Task: estimate the GGA-PBEsol result for the (010) facet of dimolybdenum carbide [Pbcn, No. 60] (t_film = 9.1 Å).
Answer: mean density of states in a window of roughly ±0.2 eV centred on EF 0.708 states/eV per atom

Task: estimate the r²SCAN+rVV10 result for the (100) surface of Re3Ir [I4/mmm] (3.9 Å film).
Answer: mean density of states in a window of roughly ±0.2 eV centred on EF 1.347 states/eV per atom

Task: estimate the GGA-PBEsol result for the (10-10) facet of TiMoN2 [P-3m1, No. 164] (t_film = 4.9 Å).
Answer: mean density of states in a window of roughly ±0.2 eV centred on EF 0.523 states/eV per atom

Q: What does GGA-PBE give for WMoSi4 [Cmmm]?
A: The mean density of states in a window of roughly ±0.2 eV centred on EF is 0.081 states/eV per atom.

Task: estimate the LDA result for the (010) facet of WMoGeSi3 [Amm2, No. 38] (t_film = 4.6 Å).
Answer: mean density of states in a window of roughly ±0.2 eV centred on EF 0.669 states/eV per atom

Task: estimate the GGA-PBEsol result for the (11-20) facet of SrAgCuSi [R3m, No. 160] (t_film = 6.3 Å).
Answer: mean density of states in a window of roughly ±0.2 eV centred on EF 0.442 states/eV per atom

Q: What does GGA-PBEsol give for Ni2InSb [Pmn21]?
A: The mean density of states in a window of roughly ±0.2 eV centred on EF is 0.380 states/eV per atom.

Task: estimate the GGA-PBE result for Pt [Fm-3m].
Answer: mean density of states in a window of roughly ±0.2 eV centred on EF 1.903 states/eV per atom and average Fermi velocity 4.071 10⁵ m/s

Q: What does GGA-PBEsol give for the (11-20) facet of CdSnSb2 [R3m, No. 160] (t_film = 6.9 Å)?
A: The mean density of states in a window of roughly ±0.2 eV centred on EF is 0.552 states/eV per atom.

Q: What does r²SCAN give for the (10-10) facet of Mg2Sc [P6_3/mmc, No. 194] (t_film = 5.5 Å)?
A: The mean density of states in a window of roughly ±0.2 eV centred on EF is 1.272 states/eV per atom.

Q: What does GGA-PBEsol give for BaLu2Zr [P-6m2, No. 187]?
A: The mean density of states in a window of roughly ±0.2 eV centred on EF is 1.190 states/eV per atom.

Q: What does GGA-PBE give for the (001) facet of MnP-type vanadium monosulfide (t_film = 11.4 Å)?
A: The mean density of states in a window of roughly ±0.2 eV centred on EF is 0.839 states/eV per atom.

Task: estimate the vdW-DF-C09 result for a 2D slab of 1T-chromium ditelluride (2 monolayers).
Answer: mean density of states in a window of roughly ±0.2 eV centred on EF 0.601 states/eV per atom, spin polarization P close to the Fermi level 49.19 % and largest on-site spin moment 2.698 μB

Task: estimate the r²SCAN result for the (100) surface of D023-ZrGa3 [I4/mmm] (10.0 Å film).
Answer: mean density of states in a window of roughly ±0.2 eV centred on EF 0.364 states/eV per atom

Q: What does optB88-vdW give for the (010) facet of Ru3Al [Immm, No. 71] (t_film = 8.6 Å)?
A: The mean density of states in a window of roughly ±0.2 eV centred on EF is 1.078 states/eV per atom.

Task: estimate the GGA-PBEsol result for the (11-20) facet of NbMoN2 [P-6m2, No. 187] (t_film = 8.8 Å).
Answer: mean density of states in a window of roughly ±0.2 eV centred on EF 0.400 states/eV per atom

Task: estimate the r²SCAN result for delta-titanium hydride [Fm-3m, No. 225].
Answer: mean density of states in a window of roughly ±0.2 eV centred on EF 0.557 states/eV per atom and average Fermi velocity 1.964 10⁵ m/s

Q: What does PBE+D3(BJ) give for Nb2CS2 [R-3m]?
A: The mean density of states in a window of roughly ±0.2 eV centred on EF is 0.293 states/eV per atom.

Q: What does GGA-PBEsol give for IrCu [P4/mmm, No. 123]?
A: The mean density of states in a window of roughly ±0.2 eV centred on EF is 1.502 states/eV per atom and the average Fermi velocity is 3.485 10⁵ m/s.

Q: What does GGA-PBE give for a 2D slab of HfSeTe [P3m1, No. 156] (3 monolayers)?
A: The mean density of states in a window of roughly ±0.2 eV centred on EF is 0.218 states/eV per atom.

Q: What does r²SCAN give for 1T-tantalum disulfide?
A: The mean density of states in a window of roughly ±0.2 eV centred on EF is 0.451 states/eV per atom and the average Fermi velocity is 5.762 10⁵ m/s.

Q: What does revPBE give for VMn [Pm-3m, No. 221]?
A: The mean density of states in a window of roughly ±0.2 eV centred on EF is 0.342 states/eV per atom and the average Fermi velocity is 5.328 10⁵ m/s.

Q: What does LDA give for a sheet of HfTiS2Se2 [Cm] (2 layers) (remark: doubtful)?
A: The mean density of states in a window of roughly ±0.2 eV centred on EF is 0.102 states/eV per atom.

Task: estimate the GGA-PBEsol result for the (010) facet of FeB-type titanium monoboride (t_film = 6.1 Å).
Answer: mean density of states in a window of roughly ±0.2 eV centred on EF 0.671 states/eV per atom

Q: What does r²SCAN give for the (010) facet of ordered Hf0.25Ti0.75N [C2/m, No. 12] (t_film = 6.1 Å)?
A: The mean density of states in a window of roughly ±0.2 eV centred on EF is 0.481 states/eV per atom.

Task: estimate the r²SCAN result for the (111) surface of Nb [Im-3m] (13.2 Å film).
Answer: mean density of states in a window of roughly ±0.2 eV centred on EF 1.198 states/eV per atom

Task: estimate the GGA-PBE result for the (10-10) facet of delta′-niobium nitride (t_film = 7.7 Å).
Answer: mean density of states in a window of roughly ±0.2 eV centred on EF 0.451 states/eV per atom

Task: estimate the GGA-PBEsol result for the (11-20) facet of Ti2Co2NiSi4 [P3m1, No. 156] (t_film = 7.5 Å).
Answer: mean density of states in a window of roughly ±0.2 eV centred on EF 0.720 states/eV per atom

Task: estimate the GGA-PBE result for the (10-10) facet of V3CN2 [P-3m1, No. 164] (t_film = 10.1 Å).
Answer: mean density of states in a window of roughly ±0.2 eV centred on EF 0.757 states/eV per atom

Task: estimate the optB88-vdW result for the (001) facet of Ru2Rh [Cmcm, No. 63] (t_film = 6.4 Å).
Answer: mean density of states in a window of roughly ±0.2 eV centred on EF 1.362 states/eV per atom

Q: What does GGA-PBE give for AuCuSnBi [P3m1, No. 156]?
A: The mean density of states in a window of roughly ±0.2 eV centred on EF is 0.452 states/eV per atom.

Q: What does LDA give for Au [I4/mmm]?
A: The mean density of states in a window of roughly ±0.2 eV centred on EF is 0.279 states/eV per atom and the average Fermi velocity is 13.92 10⁵ m/s.